[SevenNet-0 (machine-learned potential)] CdCuOS in P4/nmm, (100) plane strained biaxially by -1.5%: E_strain = 2.300 meV/atom, average in-plane normal stress (+ tensile, − compressive) = -1.506 GPa
[r2SCAN meta-GGA] Au2Pd2In in C2/m: crystallographic density Dx = 14.19 g/cc, nearest-neighbor distance averaged over all atoms = 2.790 Å, a-axis length = 8.843 Å, lattice constant b = 4.097 Å, lattice constant c = 6.285 Å, lattice angle β of the conventional cell = 132.1 deg